crystal  space group  system  functional  remark  result
amorphous Ga-Zn mixed oxide with a molar Ga-to-Zn ratio of 1:2  -  O atom (bonded to 3 Ga; 2.55 Å from the defect) at interstitial H (charge -1; as H on metal; nearest metals Zn at 1.7 Å, Ga at 1.7 Å, Ga at 2.7 Å, Zn at 2.8 Å and Zn at 3.1 Å)  r2SCAN meta-GGA  not checked against measurements; a learned potential made the glass; usually not the lowest form at this charge; without the cell's charged background, about 0.2 eV higher per unit of positive charge; with the core hole its sign may differ  initial-state O 1s binding-energy shift (relative to its element's mean in the defect-free film) 0.54 eV; initial-state O 1s binding-energy shift (relative to the same atom without the defect) -0.26 eV
YAl3  P63/mmc  random vacancies on the Y sublattice, mean over directions with stationary atoms, defect-to-lattice-site ratio 6.2:100, or 25% of the yttrium positions  PBEsol + Kubo-Greenwood  a cell changed shape, which a film might not allow  residual resistivity 77.0 μΩ cm; residual resistivity per defect concentration 12 μΩ cm per % of sites
the reaction SiI2N(CH3)2* → SiIN(CH3)2* + I* on Mo/Si-terminated tetragonal MoSi2(110)  -  -  optB88-vdW//rev-vdW-DF2  the same calculation in rev-vdW-DF2 missed its lab check; an adsorbate has partly split; no saddle was found on the path; the top lies below the separated reactants or products  energy of the proposed path's top above the adsorbed reactant -0.02 eV
amorphous In-Ga-Zn-O (In:Ga:Zn = 2:1:1)  -  O atom (bonded to 2 In, 1 Ga and 1 Zn; 2.86 Å from the defect) at interstitial H (charge +1; as a hydroxyl; nearest metals Zn at 2.5 Å, In at 2.6 Å, Zn at 2.7 Å, Ga at 2.9 Å and Zn at 2.9 Å)  r2SCAN meta-GGA  not checked against measurements; a learned potential made the glass; includes a lasting rearrangement of the glass; without the cell's charged background, about 0.2 eV higher per unit of positive charge; with the core hole its sign may differ  initial-state O 1s binding-energy shift (relative to its element's mean in the defect-free film) 0.31 eV; initial-state O 1s binding-energy shift (relative to the same atom without the defect) 0.39 eV
the gas-phase protolysis Ni(CH2CHCH2)2 + CH3SH → Ni(CH2CHCH2)(CH3S) + CH3CHCH2  -  -  r2SCAN-D4//ωB97X-D3(BJ)  the same calculation in ωB97M-V missed its lab check on activation energies; the saddle lies below the separated products  activation enthalpy at 298 K (from separated reactants, singlet path) 7.3 kJ/mol
GaN(0001) with three F for every four top Ga atoms  -  ligand transfer F* + AlCl(CH3)2 → CH3* + AlFCl(CH3), which hands CH3 to a top Ga atom (originally bonded to 3 N and 3 F), 1.40 nm^2 surface supercell  transition-state theory on RPBE//r2SCAN+rVV10  r2SCAN+rVV10 missed its lab check on barriers; a barrierless path may exist; a bond has opened before the start, over an unknown barrier; other bonds change too; the polar slab has an unscreened field; the products lie above the transition state  log10 of the rate constant of crossing the barrier in s⁻¹ (from the adsorbed state, 150 °C) 9.2; log10 of the rate constant of crossing the barrier in s⁻¹ (from the adsorbed state, 250 °C) 9.8; log10 of the rate constant of crossing the barrier in s⁻¹ (from the adsorbed state, 350 °C) 10.3
reactant-side complex (gas-phase silylation, Ta(CH3)3Cl2 + Si2H6 → Ta(SiH3)(CH3)2Cl2 + SiH3CH3)  -  spin-zero state  r2SCAN-D4//ωB97X-D3(BJ)  not checked against measurements  enthalpy at 298 K relative to the separated reactants -5.3 kJ/mol
ZnInGaO4  R3m  Ag on Ga's site, ordered model, neutral, averaged over directions  r2SCAN + T-matrix and Boltzmann transport  this method missed its lab check; the real, disordered material conducts heat much less well  lattice thermal conductivity at 300 K (1e17 defects/cm³) 24.0 W/(m K); lattice thermal conductivity at 300 K (1e18 defects/cm³) 23.9 W/(m K); lattice thermal conductivity at 300 K (1e19 defects/cm³) 23.0 W/(m K); lattice thermal conductivity at 300 K (1e20 defects/cm³) 19.0 W/(m K); lattice thermal conductivity at 300 K (1e21 defects/cm³) 11.6 W/(m K)
calcium-doped zinc blende Zn0.67Mg0.33O, 16.7 at.% on the cation sublattice  -  zero stress, one Zn24Mg16Ca8O48 special quasirandom structure (SQS)  DFT-LDA  not checked against measurements  energy relative to the wurtzite phase 40.0 meV per formula unit
AlH(CH3) adsorbed on Al-terminated RuAl(100) precovered with 1.9 dmbd per nm²  -  1.61 nm² cell, dmbd: 2,3-dimethylbutadiene  r2SCAN+rVV10//rev-vdW-DF2  the same calculation in rev-vdW-DF2 missed its lab check on clean surfaces; the program warned about an electronic state; the clean surface's cell may differ in width  change in adsorption energy from the clean surface (positive if weaker) -0.45 eV
amorphous In-Ga-Zn-O (In:Ga:Zn = 2:1:2)  -  Zn atom (bonded to 4 O; 3.11 Å from the defect) at an O vacancy holding two H (charge +2; as one H on metal and a hydroxyl; the missing O was bonded to 1 In, 1 Ga and 1 Zn; nearest metals Ga at 1.7 Å, In at 2.3 Å, Zn at 2.4 Å, In at 3.3 Å and Zn at 3.4 Å)  HSE06 on r2SCAN geometries  such values missed their lab check; a learned potential made the glass  quadrupole coupling C_Q of ⁶⁷Zn 21.7 MHz
tantalum disilicide  P6222  Ga in solid solution, chemical-potential range limited by precipitation of the pure elements or by vacancies forming spontaneously, without other compounds as competing phases  r2SCAN meta-GGA  this method missed its lab check  equilibrium activation energy of diffusion by Si vacancies, from its most stable site (Ta-rich) 2.03 eV; equilibrium activation energy of diffusion by Si vacancies, from its most stable site (Si-rich) 2.72 eV
oxygen transfer to the surface (MoOCl4* → MoCl4* + O*) on Si-terminated Mo3Si(110) with an initial Si adatom density of 8.9 nm⁻²  -  cell cross-section 1.35 nm^2  harmonic transition-state theory on optB88-vdW//rev-vdW-DF2  the same calculation in rev-vdW-DF2 missed its lab check on clean surfaces' barriers; an adsorbed state may be short-lived; it may split as it lands; the surface itself rearranges; only an estimate, as no saddle converged; may be too fast, as any rise to the separated fragments isn't counted  log10 of the forward rate constant in s⁻¹ (200 °C) -1.0; log10 of the forward rate constant in s⁻¹ (300 °C) 1.5; log10 of the forward rate constant in s⁻¹ (400 °C) 3.3
rutile germanium dioxide  -  pair made of an arsenic atom occupying a germanium lattice site and a hydrogen interstitial, charge 0, C1 symmetry, atom: the defect's H, with 1 O as neighbours  r2SCAN meta-GGA  -  distance H···O (to the nearest acceptor that the O-H faces) 1.91 Å; distance O···O (to the nearest acceptor that the O-H faces) 2.87 Å; angle O-H···O (to the nearest acceptor that the O-H faces) 166 degrees
a 6-layer stack of MoS2 in AbA BcB CaC BcB CaC BcB stacking  -  sites lettered from the bottom, anions in capitals  DFT-LDA  not checked against measurements  lattice constant (fixed at the lone layer's) 3.120 Å; electrostatic potential step (vacuum above minus below) -83.3 mV; out-of-plane 2D polarization (positive upward) -0.738 pC/m
Rh(100) with adsorbed cyclo-C(CH3)(O)CHCHCHCH  -  -  optB88-vdW//rev-vdW-DF2  the same calculation in rev-vdW-DF2 missed its lab check  formation energy (against CH4(g), H2O(g) and H2(g)) 4.56 eV
interstitial oxygen near the interface between amorphous ZrO2 and the underlying amorphous Al2O3  -  5.3 Å from interface 1 in a-ZrO2, bonded to 3 Zr for q = +2 and to 3 Zr for q = -2  TASK  one site in one model; its depth differs with its charge; the same calculation in HSE06 missed its lab check  effective correlation energy U (charge 0) 1.09 eV
silicon  -  pair made of substitutional gold and a lithium interstitial, charge +1, spin 3/2, about C3v symmetry, nucleus: Si with 4 Si at 2.34 to 2.35 Å, 6.08 Å from the atom with the most spin, mean of 3 alike  DD-PBE0 on HSE06 geometries  the ground state is unsure; the isotropic part lacks core polarization  isotropic ²⁹Si hyperfine coupling a -3.65 MHz; axial ²⁹Si hyperfine coupling b (A∥ = a + 2b) -1.47 MHz
hydroxylated monoclinic HfO2(-111), with 2.3 terminal OH and 2.3 bridging OH per nm²  -  band of the bend of OH bonded to two Hf (the 3rd highest in wavenumber of 3 such; one mode per cell) at the reacting site after the step O-H* + Si2Cl6 → O-Si(SiCl3)Cl2* + HCl (SiCl3 = trichlorosilyl), 1.3 nm² cell  r2SCAN+rVV10  not checked against measurements; the product may have lower forms; less sure, as it couples to atoms that were held  infrared intensity (per cell, field normal to the surface) 11 km/mol
O vacancy in the near-interface region of amorphous Al2O3 on a single WSe2 layer  -  within amorphous Al2O3 at 4.1 Å from interface 1, bonded neighbors of site: 4 Al, EF − EV(monolayer WSe2) = 0, vs. molecular O2  HSE06+D3(BJ)  one site in one model; includes a wider rearrangement of the stack; not converged with the cell's size; an unsure charge correction; a lower structure may be missing; not checked against measurements  formation energy (charge +2) 2.47 eV
the gas-phase reaction Hf(CH3)2Cp2 + Si(NH2)4 → Hf(CH3)2(NH2)Cp + Si(NH2)3(cyclo[CHCHCHCHCH])  -  second reactant: a molecular model of an amino group; surface modeled: silicon nitride  transition-state theory with Eckart tunneling on ωB97M-V//ωB97X-D3(BJ)  not checked against measurements; another of the model's groups binds in the highest saddle, which may lie too low; a lower saddle may exist  log10 of the rate constant in cm³ molecule⁻¹ s⁻¹ (100 °C, high-pressure limit) -35.8; log10 of the rate constant in cm³ molecule⁻¹ s⁻¹ (200 °C, high-pressure limit) -31.7; log10 of the rate constant in cm³ molecule⁻¹ s⁻¹ (300 °C, high-pressure limit) -29.0; log10 of the rate constant in cm³ molecule⁻¹ s⁻¹ (400 °C, high-pressure limit) -27.1
amorphous In-Ga mixed oxide with a molar In-to-Ga ratio of 1:5  -  Ga atom (bonded to 4 O; 3.48 Å from the defect) at interstitial H (charge -1; as H on metal; nearest metals Ga at 1.5 Å, In at 2.5 Å, Ga at 2.8 Å, Ga at 2.9 Å and Ga at 3.2 Å)  r2SCAN meta-GGA  such values missed their lab check; a learned potential made the glass; usually not the lowest form at this charge  quadrupole coupling C_Q of ⁷¹Ga 11.7 MHz; field-gradient asymmetry η 0.27
ZnO (P63mc) with Ce on 2.78% of the Zn sites (1.2×10²¹ cm⁻³)  -  periodic array of neutral dopants, at the undoped r2SCAN lattice, site symmetry m, no spin-orbit coupling  HSE06 on r2SCAN geometries  not checked against measurements  calculated band gap of the undoped host 2.514 eV
adsorbed cyclo[C(CH3)(NCH3)N(CH3)SiH] on Ni–Si-terminated NiSi(010) (lattice setting b < a < c)  -  -  rev-vdW-DF2  some starts fell apart, so it may be short-lived  net Bader charge on the adsorbate -0.96 e; work function change on adsorption (one adsorbate per 1.16 nm²) -1.04 eV; highest harmonic wavenumber of the adsorbate 3057 cm-1